Relaxed structures from a DFT study of AlH(CH3)2 adsorbed on Al/Ni-terminated NiAl(110) precovered with 1.2 iPr-amd per nm²

They can include metastable forms and reference structures, such as a clean host or a free molecule. Learned potentials proposed many of the starting structures, and made any amorphous part.

A slab (Al57C18H41N4Ni56), relaxed in rev-vdW-DF2 with the first 56 atoms held:
176
Lattice="14.112 0 0 -4.704 11.6418 0 0 0 30" pbc="T T F"
Ni 0 0 6
Ni 7.056 0 6
Al 4.704 0.832 6
Al 11.76 0.832 6
Ni 2.352 1.663 6
Ni 9.408 1.663 6
Al 0 2.495 6
Al 7.056 2.495 6
Ni 4.704 3.326 6
Ni 11.76 3.326 6
Al 2.352 4.158 6
Al 9.408 4.158 6
Ni 0 4.989 6
Ni 7.056 4.989 6
Al -2.352 5.821 6
Al 4.704 5.821 6
Ni 2.352 6.652 6
Ni 9.408 6.652 6
Al 0 7.484 6
Al 7.056 7.484 6
Ni -2.352 8.316 6
Ni 4.704 8.316 6
Al 2.352 9.147 6
Al 9.408 9.147 6
Ni 0 9.979 6
Ni 7.056 9.979 6
Al -2.352 10.81 6
Al 4.704 10.81 6
Ni 3.528 0 8.037
Ni 10.584 0 8.037
Al 1.176 0.832 8.037
Al 8.232 0.832 8.037
Ni 5.88 1.663 8.037
Ni 12.936 1.663 8.037
Al 3.528 2.495 8.037
Al 10.584 2.495 8.037
Ni 1.176 3.326 8.037
Ni 8.232 3.326 8.037
Al -1.176 4.158 8.037
Al 5.88 4.158 8.037
Ni 3.528 4.989 8.037
Ni 10.584 4.989 8.037
Al 1.176 5.821 8.037
Al 8.232 5.821 8.037
Ni -1.176 6.652 8.037
Ni 5.88 6.652 8.037
Al 3.528 7.484 8.037
Al 10.584 7.484 8.037
Ni 1.176 8.316 8.037
Ni 8.232 8.316 8.037
Al -1.176 9.147 8.037
Al 5.88 9.147 8.037
Ni -3.528 9.979 8.037
Ni 3.528 9.979 8.037
Al 1.176 10.81 8.037
Al 8.232 10.81 8.037
Ni -0.001 4.997 10.01
Ni 7.053 4.996 10.009
Al -2.339 5.828 10.049
Al 4.716 5.828 10.049
Ni 2.359 6.655 10.028
Ni 9.415 6.654 10.028
Ni -2.358 8.313 10.028
Ni 4.697 8.312 10.028
Al 2.34 9.14 10.049
Al 9.396 9.14 10.048
Ni 0.002 9.971 10.01
Ni 7.057 9.97 10.009
Ni 0.023 0.007 10.073
Ni 7.078 0.007 10.072
Al 4.71 0.834 10.056
Al 11.765 0.833 10.055
Al -0.006 2.493 10.055
Al 7.049 2.492 10.056
Ni 4.681 3.318 10.071
Ni 11.736 3.319 10.074
Al 2.353 4.157 10.068
Al 9.407 4.154 10.075
Al 0 7.484 10.065
Al 7.056 7.483 10.064
Al -2.351 10.814 10.073
Al 4.702 10.811 10.07
Ni 2.354 1.666 10.193
Ni 9.406 1.662 10.195
Ni 1.144 3.341 11.943
Ni 5.914 11.628 11.945
Ni 5.878 1.662 11.99
Ni 12.935 1.662 11.984
Ni 8.187 3.33 11.951
Ni 3.563 5.017 11.952
Ni 10.625 5.023 11.953
Ni -1.174 6.658 11.988
Ni 5.88 6.655 11.986
Ni 1.176 8.311 11.988
Ni 8.231 8.309 11.985
Ni -3.566 9.948 11.952
Ni 3.491 9.948 11.954
Ni -1.134 11.637 11.951
Al -1.154 4.161 12.154
Al 5.896 4.16 12.153
Al 1.179 5.824 12.16
Al 8.234 5.821 12.152
Al 3.528 7.483 12.188
Al 10.585 7.485 12.187
Al -1.179 9.147 12.157
Al 5.877 9.144 12.159
Al 1.157 10.805 12.153
Al 8.21 10.804 12.151
Al 1.187 0.837 12.413
Al 8.24 0.837 12.431
Al 3.52 2.486 12.44
Al 10.575 2.486 12.417
H 3.776 4.501 14.096
H 10.756 4.512 14.071
H -3.771 10.492 14.096
H 3.301 10.466 14.088
N 1.659 0.743 14.326
N 8.753 0.704 14.344
N 10.065 2.608 14.32
N 2.99 2.635 14.351
C 9.457 1.626 15.007
C 2.26 1.73 15.01
C 3.491 3.881 14.983
C 10.502 3.874 14.957
H 8.481 4.653 15.033
C -3.516 11.136 14.975
C 3.554 11.098 14.976
H 6.218 0.205 15.094
H 5.521 3.113 15.14
H -1.523 10.291 15.063
H 13.258 0.214 15.172
H 12.56 3.21 15.172
H 1.493 4.721 15.184
H 5.554 10.277 15.223
C 11.81 3.777 15.748
C 2.459 4.745 15.713
C 9.389 4.658 15.657
H 2.811 5.789 15.71
C -2.423 10.344 15.696
C 4.582 10.261 15.74
C 2.229 11.287 15.719
C 4.799 3.676 15.754
H 9.709 5.705 15.777
H 4.234 9.215 15.762
C 9.283 11.268 15.753
H -1.904 4.791 15.917
H -2.778 9.315 15.866
H 1.789 10.301 15.942
H 8.856 10.265 15.915
H 5.245 4.654 15.995
C 9.633 1.532 16.504
C 2.036 1.855 16.499
H -0.003 0.103 16.736
H 7.05 0.187 16.67
H 10.556 0.969 16.719
H 1.1 2.412 16.67
H 4.658 3.123 16.697
H 11.691 3.292 16.728
H 9.122 4.278 16.654
H -2.127 10.756 16.672
H 2.294 4.453 16.76
H 4.729 10.581 16.78
H 1.927 0.878 16.971
H 8.798 1.026 16.993
H 2.849 2.386 16.997
H 9.741 2.517 16.958
H 4.801 0.584 17.759
C 4.679 0.518 18.853
H 3.606 0.582 19.083
H 0.309 11.144 19.13
H 7.286 2.064 19.282
Al 5.776 1.86 19.772
H 4.681 3.914 20.807
C 5.07 2.968 21.225
H 4.235 2.495 21.762
H 5.84 3.248 21.959
